## rhombohedral MgPbSSe in #160
MACE-MPA-0 (machine-learned potential) results
mean atomic volume: 24 Å³ per atom